At the r2SCAN+U level, CrMgNiO4 in P4122, no. 91 shows a ΔH_f of -2.1 eV per atom. According to r2SCAN+rVV10, Li4RhH4F in I4/m has a net spin moment of 0.0 Bohr magnetons per atom. According to r2SCAN+U, CrMoO12V3 in C2, no. 5 has a bulk modulus B of 74 GPa. According to r2SCAN, the (010) AgPt4Sn5 surface in Cmcm, no. 63 has an E_surf of 0.9 J/m2.